First-principles data

Au3K5O2Rb2 (#139) by r2SCAN shifted to the HSE06 gap => calculated absorption onset relative to the band gap 0.07 eV, threshold energy for direct absorption of 10 per micrometer 2.45 eV, direct absorption coefficient at 589 nm 6.5 per μm, ideal solar cell efficiency for a 0.5 μm thick absorber with direct absorption only 27.8 %
Ac2CaInN (#123) by r2SCAN+rVV10 => electric field gradient Vzz at Ca -6.91 ×10²¹ V/m², Ca-site field-gradient asymmetry parameter 0.00, absolute value of the nuclear quadrupole coupling constant of calcium 6.81 MHz, position of the highest-frequency peak in the calcium NQR spectrum 1.46 MHz, electric field gradient Vzz at Ac -47.3 ×10²¹ V/m², Ac-site field-gradient asymmetry parameter 0.27